Calculated properties

According to HISS, a carbon dangling bond (three silicon neighbors) with added sulfur near the interface between SiO₂ and the polar faces of 4H-SiC (at a depth of 1.0 Å in 4H-SiC, measured from interface 2 between its C face (0001̄) and SiO₂) (remark: one site in one model; shallow levels aren't counted; a lower structure may be missing) has a trap charge state in equilibrium with EF at Ev of 4H-SiC of 1 e and an equilibrium charge state at EF = EC in 4H-SiC of -1 e.